DFT results

Compound  Space group  Case  Method  ΔHf [eV atom⁻¹]  observed
Ni3Al  P63/mmc  -  r²SCAN  -0.41  Ni3Al (cubic, Pm-3m): formation enthalpy -153.1 kJ/mol (298 K)
monoclinic Li17Mn7O25Se  C2, #5  -  r²SCAN+U  -2.08  -
monoclinic C2Cl3NS2  P21, #4  -  r²SCAN+D4  0.01  -
tetragonal O7V3  I-4, #82  -  GGA-PBE  -2.29  O7V3 (C2/c): formation enthalpy -2327.9 kJ/mol (298 K)
cubic CaCl6Cs2Yb  Fm-3m, #225  -  r²SCAN+rVV10  -2.65  -
hexagonal Br3Li4NbSe2  P-6m2, #187  -  HSE06+D3  -1.54  -
TlBiO2Br  P4/mmm  -  r²SCAN+rVV10  -1.15  -
monoclinic AgAl5Se8  Cm, #8  -  HSEsol  -0.87  -
orthorhombic AlLuO3  Pnma, #62  -  r²SCAN+D3  -3.67  -
triclinic Br2I4RbZr3  P-1, #2  -  r²SCAN+D3  -1.23  -
cubic Cs4S  Pm-3m, #221  -  GGA-PBE  -0.51  -
BaTe2O6  Cmcm  -  r²SCAN+rVV10  -1.64  -
rhombohedral Hf3N8Zr3  R3, #146  -  r²SCAN+rVV10  -1.86  -
rhombohedral Bi5Dy4Mg  R-3m, #166  -  r²SCAN  -0.88  -
tetragonal Br2Pt2Se  I-4m2, #119  -  rev-vdW-DF2  -0.23  -
KRe3O2N4  Cm  -  r²SCAN+rVV10  -0.76  -
rhombohedral CoMnSb  R-3m, #166  -  r²SCAN  -0.08  -
monoclinic CdRh2Se4Sn  P2/m, #10  spin-unpolarized  r²SCAN  -0.33  -
tetragonal SSn  I41md, #109  -  GGA-PBE  -0.26  SSn (Pnma): formation enthalpy -100.42 kJ/mol (298 K)
tetragonal MnTiV  P4/nmm, #129  -  r²SCAN  -0.08  -
orthorhombic Pt4RbTl  Cmmm, #65  -  r²SCAN  -0.17  -
BiB2AsO6  P1  -  HSE06  -1.84  -
MgAuAl  P-62m  -  r²SCAN  -0.48  -
Mg3NiMn2O6  P-3m1  -  r²SCAN+U  -2.38  -
hexagonal Ir3LiY2  P63/mmc, #194  -  r²SCAN  -0.68  -
Ba2Co2O5  C2  -  r²SCAN+U  -2.05  -
trigonal NbO6RuSr  P-31m, #162  -  r²SCAN  -2.38  -
rhombohedral HfS2Te3Zr2  R-3m, #166  spin-unpolarized  r²SCAN+rVV10  -1.35  -
LiTlCr2S4  Imma  -  GGA-PBE  -0.67  -
orthorhombic Ga2HgTe4  Cmce, #64  -  r²SCAN+rVV10  -0.30  -
KAs4O6Br  P6/mmm  -  r²SCAN+rVV10  -1.44  -
B2 FeV  -  spin-unpolarized  GGA-PBE  -0.09  -